[r2SCAN+rVV10] Tl₂SiF₆ in P3̄m1: ΔE_f = -2.90 eV/atom
[r²SCAN] intermetallic KCa₇ in Fm3̄m: V/N = 45.4 Å3/atom
[r²SCAN] intermetallic Pt₃Tl₂Pb in P6/mmm: theoretical density = 14.92 g/cm^3, cohesive energy E_c = 4.09 eV/atom, total DOS at the Fermi energy = 0.529 per eV per atom
[r2SCAN+D4] W₂O₃Cl₄ in C2/m: V/N = 20.2 Å3/atom
[r²SCAN] RbN₃ (rubidium nitride) in C2/m: clamped-ion dielectric permittivity ε(∞) = 2.45, lowest optical phonon frequency ω_opt(Γ) = 110 cm^-1, highest phonon frequency at Γ with the non-analytical term correction = 2213 cm^-1
[r²SCAN] Ca₂Pt₂Ge (calcium platinum germanide) in Immm: total magnetic moment per atom = 0.00 μB/atom
[r2SCAN+rVV10] La₃InB (lanthanum indium boride) in Pm3̄m: ΔE_f = -0.26 eV/atom
[r²SCAN] Ba2MnZnSb2F2 in P-4m2: energy separation between the highest and second-highest valence bands at the VBM k-point = 0.34 eV, minimum interband spacing to the next-higher band over near-edge electron states = 0.20 eV, minimum splitting between the top two valence bands near the VBM = 0.00 eV